Simulation summary

Crystal & Space group & Theory & Result \\
\hline
Hf₃C₂O & C2/m, No. 12 & r²SCAN & color coordinate L* 74; redness (a*) 6; yellowness (b*) 27; C* (CIELAB color) 28 \\
AmZnPO & R3̄m, No. 166 & r²SCAN & n(Am 6d) per atom summed over filled states 1.5; occupied Am 6d band centre relative to E_F -4.50 eV; n(Am 5f) per atom summed over filled states 6.3; occupied Am 5f band centre relative to E_F -0.93 eV; n(Zn 3d) per atom summed over filled states 10; occupied Zn 3d band centre relative to E_F -7.40 eV \\
K₃Sr₂PtO₆ & C2/m, No. 12 & r²SCAN shifted to the HSE06 gap & index of refraction at 48° to the a-axis for a wavelength of 589 nm 1.22; n (E ∥ b, λ = 589 nm) 1.73; n (λ = 589 nm, E at 29° to c) 1.89 \\
YbCo₄O₈ & C2/m, No. 12 & r²SCAN+U & mean atoms-in-molecules (AIM) charge on Yb 2.20 e; mean atoms-in-molecules (AIM) charge on Co 1.54 e; mean atoms-in-molecules (AIM) charge on O -1.04 e \\
La₃Pd₇Ga₄ & C2/m, No. 12 & r²SCAN & La 5d PDOS at E_F (states/eV/La atom) 0.60; La 4f PDOS at E_F (states/eV/La atom) 0.085; Pd 4d PDOS at E_F (states/eV/Pd atom) 0.20; Ga 4s PDOS at E_F (states/eV/Ga atom) 0.045; Ga 4p PDOS at E_F (states/eV/Ga atom) 0.57 \\
Zn₂P₂Se₆ & C2/m, No. 12 & r²SCAN+rVV10 & calculated min. direct gap 1.97 eV \\
Ti2Ge & I4/mcm & r²SCAN & ρλ along the worst axis 26.4 ×10⁻¹⁶ Ω m² \\
ZrFe4Ga8 & I4/mmm & r²SCAN & ρλ along the worst axis 28.6 ×10⁻¹⁶ Ω m² \\
Cu₃Zn₄Ga & Pmma, No. 51 & r²SCAN & imaginary dielectric function ε_2 (interband only) at 3 eV 11; imaginary dielectric function ε_2 (interband only) at 5 eV 6.2 \\
Mg₂CuZn₃ & R3̄m, No. 166 & r²SCAN & n(Cu 3d) per atom summed over filled states 9.8; occupied Cu 3d band centre relative to E_F -3.53 eV; n(Zn 3d) per atom summed over filled states 10; occupied Zn 3d band centre relative to E_F -7.88 eV \\
K₂YAcSe₄ & P2/m, No. 10 & r²SCAN+rVV10 shifted to the HSE06 gap & RI (long-wavelength limit) 2.22; ε_∞ 4.93; real part of the complex refractive index at 589 nm 2.35; long-wavelength Δn 0.116; optical anisotropy Δn (589 nm) 0.156; constringence 12 \\
RbGaSiO₄ & P31c, No. 159 & r²SCAN & ⟨V_Bader⟩(Rb) 24.9 Å^3; ⟨V_Bader⟩(Ga) 8.7 Å^3; ⟨V_Bader⟩(Si) 2.8 Å^3; ⟨V_Bader⟩(O) 17.3 Å^3 \\
Ca₂ZrPt₇P₃ & I4̄m2, No. 119 & r²SCAN & volume 17.3 Å³/atom \\
La₂Al₃Ge & Pmm2, No. 25 & r²SCAN & reflectivity for light of wavelength 450 nm 45 %; reflectivity for light of wavelength 550 nm 46 %; reflectivity for light of wavelength 633 nm 52 %; reflectivity for light of wavelength 650 nm 54 % \\
PtSbSe & P2₁3, No. 198 & r²SCAN & mean atoms-in-molecules (AIM) charge on Pt -0.45 e; mean atoms-in-molecules (AIM) charge on Sb 0.84 e; mean atoms-in-molecules (AIM) charge on Se -0.39 e \\
SrRhCuSi₂ & I4̄m2, No. 119 & r²SCAN & mean imaginary dielectric constant ε₂ due to interband transitions at wavelengths of 800 to 2500 nm 29 \\
NaGa(NH₂)₄ & P2₁/c, No. 14 & r²SCAN+rVV10 & mean atoms-in-molecules (AIM) charge on Na 0.86 e; mean atoms-in-molecules (AIM) charge on Ga 1.70 e; mean atoms-in-molecules (AIM) charge on N -1.34 e; mean atoms-in-molecules (AIM) charge on H 0.35 e \\
LaMg₆Zn₆ & Immm, No. 71 & r²SCAN & imaginary dielectric function ε_2 (interband only) at 3 eV 12; imaginary dielectric function ε_2 (interband only) at 5 eV 3.2 \\
CuCo2(AsO4)2 & P-1 & r²SCAN+U & copper electric field gradient (V_zz) -11.0 ×10²¹ V/m²; η_Q(Cu) 0.09; Cu quadrupolar coupling constant C_Q (absolute value) 58.4 MHz; highest ν_NQR(Cu) 29.2 MHz; cobalt electric field gradient (V_zz) -6.60 ×10²¹ V/m²; η_Q(Co) 0.35 \\
SrCaPdAu & Amm2 & r²SCAN & Ca quadrupolar coupling constant C_Q (absolute value) 0.773 MHz; highest ν_NQR(Ca) 0.161 MHz; palladium electric field gradient (V_zz) -4.66 ×10²¹ V/m²; η_Q(Pd) 0.31; Pd quadrupolar coupling constant C_Q (absolute value) 74.4 MHz; highest ν_NQR(Pd) 21.9 MHz \\
NiRh₂Al₃ & P4/mmm, No. 123 & r²SCAN & width of the photon-energy range with hyperbolic dispersion 0.00 eV; mean imaginary dielectric constant ε₂ due to interband transitions at wavelengths of 800 to 2500 nm 30 \\
MgIn₃ & P4/mmm, No. 123 & r²SCAN & width of the photon-energy range with hyperbolic dispersion 0.00 eV; mean imaginary dielectric constant ε₂ due to interband transitions at wavelengths of 800 to 2500 nm 77 \\
C₁₂H₉ClN₂O₄ & P1̄, No. 2 & r²SCAN+rVV10 & closest H–N contact distance 1.02 Å; closest C–H contact distance 1.08 Å; closest C–N contact distance 1.32 Å; d_NN(C–C) 1.36 Å; closest O–Cl contact distance 1.44 Å \\
MgNpCl₆ & R3̄, No. 148 & r²SCAN+rVV10 & local magnetic moment on Np 2.87 Bohr magnetons \\
Y₇In₃C₂ & Cmmm, No. 65 & r²SCAN & volumetric mass density 5.65 g/cc \\
La₉Sn₃N₂ & P3̄m1, No. 164 & r²SCAN & formation energy from the elements -0.93 eV atom⁻¹ \\
K₂Pa₂NpSe₆ & C2/m, No. 12 & r²SCAN+rVV10 & n(K 3p) per atom summed over filled states 6.0; band center ε_3p − E_VBM of occupied K states -15.20 eV; n(Pa 6d) per atom summed over filled states 2.3; n(Pa 5f) per atom summed over filled states 1.9; band center ε_5f − E_VBM of occupied Pa states -1.00 eV; n(Np 6d) per atom summed over filled states 1.9 \\
IrAu3Zn4 & P4/mmm & r²SCAN & imaginary dielectric function ε_2 (interband only) at 0.5 eV 75; imaginary dielectric function ε_2 (interband only) at 0.75 eV 58; imaginary dielectric function ε_2 (interband only) at 1 eV 40; imaginary dielectric function ε_2 (interband only) at 1.25 eV 31; imaginary dielectric function ε_2 (interband only) at 1.5 eV 23; imaginary dielectric function ε_2 (interband only) at 2 eV 13 \\
Na2LiInF6 & P21/c & r²SCAN & E_above_hull 14 meV per atom; cohesive energy 4.11 eV atom⁻¹; volumetric mass density 3.90 g/cc \\
La₃Ge₅ & P6̄2c, No. 190 & r²SCAN & mean atoms-in-molecules (AIM) charge on La 1.42 e; mean atoms-in-molecules (AIM) charge on Ge -0.85 e \\
Pt₅GaP & P4/mmm, No. 123 & r²SCAN & formation energy from the elements -0.50 eV atom⁻¹ \\
FePS & P2/m & r²SCAN & ρλ along the worst axis 403 ×10⁻¹⁶ Ω m²; current spin polarisation P 73 % \\